Calculated properties

Q: What does r2SCAN+rVV10 give for Nd2Hf3O8Cl2 (Pbcn, #60)?
A: The formation energy is -3.59 eV per atom.

Task: estimate the r2SCAN+U result for Li3MnSbO6 (C2, #5).
Answer: formation energy -2.04 eV per atom

Q: What does r2SCAN with spin-orbit coupling give for LaCoAl4 (Pmma, #51) (temperature: 300, doping: 20)?
A: The conductivity mass with 10²⁰ electrons per cm³ at 300 K is 0.95 mₑ and the conductivity mass with 10²⁰ holes per cm³ at 300 K is 0.38 mₑ.

Q: What does r2SCAN meta-GGA give for the (111) face of RbBi2 (Fd-3m, #227)?
A: The surface energy is 0.25 J/m².

Task: estimate the r2SCAN meta-GGA result for Nb6Sn5 (Immm, #71).
Answer: magnetic moment 0.00 μB per atom

Task: estimate the r2SCAN meta-GGA result for antifluorite Mg2Ge (Fm-3m).
Answer: shear modulus 50 GPa and Young's modulus 115 GPa
In experiments on it, the shear modulus is 46.8 GPa (Voigt average from measured stiffnesses).

Task: estimate the r2SCAN meta-GGA result for Mg3In5 (I4/mmm, #139).
Answer: formation energy -0.10 eV per atom

Q: What does r2SCAN meta-GGA give for Ti3MoB4 (Amm2, #38)?
A: The density is 5.65 g/cm³, the energy above competing phases is 9 meV/atom, the cohesive energy is 6.43 eV/atom and the states at Fermi level is 0.45 per eV per atom.

Q: What does a device simulation on DFT inputs give for ScGeSe3 (R-3, #148) (light: lamp, lifetime: 1, gap: HSE06, bands: semilocal, electron mobility: 0.12) (remark: with an input set by hand)?
A: The mobility of electrons in the cell is 0.1 cm²/(V s).

Task: estimate the G0W0 from r2SCAN result for BaGa2SiSe6 (P1, #1).
Answer: calculated excess of the least direct gap over the band gap by G0W0, before the exciton 0.01 eV

Q: What does HSE06 hybrid DFT give for AgFeF5 (C2/c, #15)?
A: The calculated least direct gap is 3.01 eV.

Task: estimate the r2SCAN meta-GGA result for Y3ZnIn2 (P-3m1, #164).
Answer: formation energy -0.54 eV per atom

Task: estimate the r2SCAN meta-GGA result for MgPd2Sn2 (Pmmn, #59).
Answer: formation energy -0.55 eV per atom

Task: estimate the r2SCAN+U result for MnSn(PO4)2 (P2_1/m, #11).
Answer: formation energy -2.32 eV per atom

Task: estimate the r2SCAN+rVV10 result for Au3HfTe4 (P-43m, #215).
Answer: magnetic moment 0.00 μB per atom

Q: What does r2SCAN meta-GGA give for alpha-CsSO2F?
A: The bulk modulus is 16 GPa.

Task: estimate the r2SCAN meta-GGA result for TiFeNi6 (P4/mmm, #123).
Answer: density 8.50 g/cm³, energy above competing phases 36 meV/atom, cohesive energy 4.92 eV/atom and states at Fermi level 0.59 per eV per atom

Q: What does r2SCAN meta-GGA give for CaTeO4 (Pbcn, #60)?
A: The magnetic moment is 0.00 μB per atom.

Q: What does r2SCAN meta-GGA give for TmPt2B (P6_222, #180)?
A: The formation energy is -1.12 eV per atom.

Task: estimate the r2SCAN meta-GGA result for AgPbF6 (P-1, #2).
Answer: magnetic moment 0.00 μB per atom

Task: estimate the r2SCAN+U result for CuSiO3 (Pmma, #51).
Answer: bulk modulus 50 GPa

Task: estimate the r2SCAN meta-GGA result for the (010) face of Sc2Au (Pnma, #62).
Answer: work function 3.63 eV

Task: estimate the r2SCAN+rVV10 result for Ge2SeS (P21/m).
Answer: magnetic moment 0.00 μB per atom

Task: estimate the r2SCAN meta-GGA result for W2N3 (Cm, #8).
Answer: bulk modulus 287 GPa